Task: estimate the harmonic transition-state theory on optB88-vdW//rev-vdW-DF2 result for decomposition of surface-bound CH2N to HCN* and H* on Ru/Si-terminated CsCl-type RuSi (110) (remark: the same calculation in rev-vdW-DF2 missed its lab check on barriers).
Answer: log10 k_fwd (s⁻¹) at 200 °C -1.5, log10 k_fwd (s⁻¹) at 300 °C 1.1, log10 k_fwd (s⁻¹) at 400 °C 2.9 and log10 of the reverse rate constant in s⁻¹ at 300 °C, per site at unit coverages 6.9

Q: What does PBEsol on r2SCAN+rVV10 geometries give for the rutile polymorph of TiO2 ((101) film clamped to the lattice of WO2, space group P1, the ideal rutile cell's axes) (remark: not checked against measurements)?
A: The avg. Ti Born effective charge (BEC, aa component) is 5.06 e, the ⟨Z*bb⟩ of Ti is 5.39 e, the average Born effective charge of Ti along the c axis is 7.36 e, the avg. O Born effective charge (BEC, aa component) is -2.53 e, the ⟨Z*bb⟩ of O is -2.70 e and the average Born effective charge of O along the c axis is -3.68 e.